Bi-doped Σ7 (321)[-111] symmetric tilt grain boundary in fcc Cu (A = 0.96 nm² per solute) was studied in DFT-PBEsol (remark: only its sign in r2SCAN was checked against measurements), where its free-surface minus interface segregation energy per solute atom (Rice-Wang, negative = embrittling), with the most stable site on either fracture surface equals -1.82 eV. Within DFT-PBEsol, Ta substituting for Si at the coincidence interface of Si-terminated CoSi2(111) with Ta-terminated WC-type TaN(0001) (areal solute density 1/0.86 nm⁻², commensurate 7:12 surface cells, θ = 10.9°, ε(TaN) = -2.2%, -2.2%) (remark: the same calculation in r2SCAN missed its lab check; an idealized interface, with no sites tried inside the TaN; the conductor would break within itself first) is found to have a change in Griffith work of interfacial separation per solute atom (Rice-Wang, negative if embrittling), solute on the TaN fracture surface of 4.07 eV.